DFT results

La2Ti4O11 [C2/c] / r2SCAN / rms displacement u_rms of O along [100] at T = 298 K: 0.089 angstrom / square root of the b-axis mean-square displacement of O at 298 K: 0.085 angstrom / rms vibrational amplitude of oxygen in the c direction at 298 K: 0.081 angstrom
TlSbTeSe [R3m] / r2SCAN+rVV10 / rms vibrational amplitude of selenium in the c direction at 298 K: 0.126 angstrom / rms thermal displacement of Se atoms normal to the c axis at 298 K: 0.121 angstrom